| crystal | space group | case | method | remark | A_iso(²⁹Si) [MHz] | b(²⁹Si) (A∥ = a + 2b) [MHz] |
|---|---|---|---|---|---|---|
| diamond cubic Si | Fd-3m | Al on Si's site next to N on Si's site, charge -1, spin 1/2, about Cs symmetry, nucleus: Si with 4 Si at 2.36 Å, 5.87 Å from the atom with the most spin | DD-PBE0 on HSE06 geometries | the isotropic part lacks core polarization | -18.4 | -1.84 |
| beta-Si3N4 | P63/m | interstitial H next to interstitial O, charge 0, spin 1/2, about C1 symmetry, nucleus: Si with 4 N at 1.71 to 1.75 Å, 2.94 Å from the atom with the most spin | DFT-HSE06 | this charge is never the stable one; the isotropic part lacks core polarization | 9.25 | -0.79 |
| alpha-quartz silica | P3_221, #154 | Al_Si, charge 0, spin 1/2, about C1 symmetry, nucleus: Si with 4 O at 1.60 to 1.62 Å, 3.99 Å from the atom with the most spin | PBEsol on HSE06 geometries | HSE06, which gave the structure, may spread the hole too far; the isotropic part lacks core polarization | 9.02 | -0.59 |
| 4H-silicon carbide | - | (F_i + F_C) complex, 4H polytype, charge +1, spin 1/2, on the quasi-cubic site of C, about C1 symmetry, nucleus: Si with 1 F at 1.80 Å and 3 C at 1.83 to 1.85 Å, 3.63 Å from the atom with the most spin | DFT-HSE06 | probably depends on the cell's size; the isotropic part lacks core polarization | -36.1 | -17.8 |